crystal	space group	functional	result	experiment
C3H5AgOS2	P21/c	r2SCAN+rVV10	elastic constant C11 17.8 GPa; elastic constant C12 11.1 GPa; elastic constant C13 8.6 GPa; elastic constant C22 32.3 GPa; elastic constant C23 12.6 GPa; elastic constant C33 25.4 GPa	-
Hf6NiAl2	P-62m, #189	r2SCAN meta-GGA	worst-axis ρ_0λ 42.1 ×10⁻¹⁶ Ω m²	-
Y8InS4	I4/m, #87	r2SCAN+rVV10	average volume of yttrium atoms by Bader partitioning 22.2 Å³; average volume of indium atoms by Bader partitioning 46.2 Å³; average volume of sulfur atoms by Bader partitioning 26.0 Å³	-
LiC6	P6/mmm, #191	r2SCAN meta-GGA	DOS at the Fermi level 0.16 per eV per atom	-
Cu2SbSe4	P-42m, #111	r2SCAN meta-GGA	nearest-neighbour Cu–Se distance 2.39 Å; nearest-neighbour Sb–Se distance 2.55 Å	-
ferric oxide	Ia-3, #206	r2SCAN+U	rigidity modulus 83.2 GPa; elastic modulus 219 GPa; Poisson ratio 0.32; density 5.07 g/cc; bulk modulus 202 GPa; universal anisotropy factor A_U 0.00	Fe2O3 (R-3c): bulk modulus = 206.6 GPa (adiabatic); Fe2O3 (hematite, R-3c): Young's modulus = 275 GPa, Poisson's ratio = 0.308 (polycrystal, 298 K, ultrasonic interferometry), density = 5.27 g/cm³ (initial density before shock); Fe2O3 (α-Al2O3 type (trigonal), R-3c): shear modulus = 91.04 GPa (polycrystal, 298 K, resonance)
NaGd2RuO6	P21/c, #14	r2SCAN meta-GGA	Gd 5d PDOS per atom integrated over occupied states 1.2; mean energy of the filled gadolinium 5d states measured from the valence band edge -3.13 eV; Gd 4f PDOS per atom integrated over occupied states 7.1; mean energy of the filled gadolinium 4f states measured from the valence band edge -3.00 eV; Ru 4d PDOS per atom integrated over occupied states 5.5; mean energy of the filled ruthenium 4d states measured from the valence band edge -4.16 eV	-
LiBaGaSb2	I-4m2, #119	r2SCAN+SOC	r2SCAN+SOC band gap 0.00 eV	-
Sc6Se5S	C2/m	r2SCAN meta-GGA	Sc 3d partial density of states at the Fermi level per eV per Sc atom 0.22; Se 4p partial density of states at the Fermi level per eV per Se atom 0.016; S 3p partial density of states at the Fermi level per eV per S atom 0.006	-
NaSmTiO4	P4/nmm, #129	r2SCAN meta-GGA	Sm 5d PDOS per atom integrated over occupied states 1.2; mean energy of the filled samarium 5d states measured from the valence band edge -2.17 eV; Ti 3d PDOS per atom integrated over occupied states 2.0; mean energy of the filled titanium 3d states measured from the valence band edge -3.15 eV; O 2p PDOS per atom integrated over occupied states 4.9; mean energy of the filled oxygen 2p states measured from the valence band edge -1.96 eV	-
Fe3Ni4Zn	Pmmm	r2SCAN meta-GGA	enthalpy of formation -0.10 eV per atom	-
TaAu3	P-6m2, #187	r2SCAN meta-GGA	optical reflectivity R at 450 nm 54 %; optical reflectivity R at 550 nm 67 %; optical reflectivity R at 633 nm 70 %; optical reflectivity R at 650 nm 70 %	-